With r2SCAN+U, we obtain for CmTi2O6 (space group No. 12) a volume per atom of 12 Å³ per atom.